DFT results

Compound & Symmetry & System & Theory & Remark & Result \\
\hline
orthorhombic KLaO4Si & Pnma, orthorhombic & - & hybrid DFT (HSE06) & - & computed band-gap energy 5.5 eV \\
Rb3Al11O18 & P-3m1 & - & r²SCAN+rVV10 & - & total magnetic moment per atom 0.0 μB per atom \\
rhombohedral B8Li3Ta3 & R-3m, rhombohedral & - & DFT (r2SCAN) & - & cell volume per atom 11 Å³/atom \\
monoclinic GeMoO5 & P2/c, monoclinic & - & r²SCAN+U+rVV10 & - & density 4.86 g/cm³; decomposition energy (negative if stable) 93 meV per atom \\
orthorhombic Hg2PbPd2Te & Cmcm, orthorhombic & - & DFT (r2SCAN) & - & cell volume per atom 23 Å³/atom \\
hexagonal B6Bi4Hf12Pb5 & P-62m, hexagonal & - & DFT-PBEsol & - & cell volume per atom 21 Å³/atom \\
(0 0 1)-oriented orthorhombic Ga2PdRu surface & Pmma, orthorhombic & sites: 2 & the study of adsorption in the RPA (on RPBE's orbitals and structures) & - & RPA site energy difference for adsorbed H (atop minus most favorable other site) 0.17 eV; RPA energy of CO bound to a single surface atom minus that at its lowest-energy other site -0.25 eV \\
cubic Mn2SiW & Fm-3m, cubic & compare: mixture & RPBE & - & volume calculated with the RPBE functional 12.34 Å³/atom; formation energy computed using the RPBE functional -0.245 eV atom⁻¹ \\
(01-18)-oriented r-BN surface & - & - & r²SCAN+D4 & may be polar & surface energy 3.2 J m-2 \\
trigonal Ge2HfO6 & P-31m, trigonal & - & DFT (r2SCAN) & - & computed direct gap Eg^dir 4.80 eV \\
trigonal B9Cr2P13 & P3m1, trigonal & - & DFT (r2SCAN) & - & incompressibility 164 GPa \\
monoclinic HfLiO3Rb & C2/c, monoclinic & - & GW (G₀W₀@r²SCAN) & - & computed band-gap energy 6.9 eV \\
monoclinic CrF7Sn & P2_1/c, monoclinic & - & hybrid DFT (HSE06) & - & computed band-gap energy 5.2 eV \\
orthorhombic Hf8P4SSi5 & Cmcm, orthorhombic & - & DFT (r2SCAN) & - & cell volume per atom 17 Å³/atom \\
cubic Ag3TaTe4 & P-43m, cubic & - & SCAN & - & cell volume per atom 32 Å³/atom \\
cubic HfW7 & Im-3m, cubic & - & DFT (r2SCAN) & - & enthalpy of formation 0.0 eV atom⁻¹ \\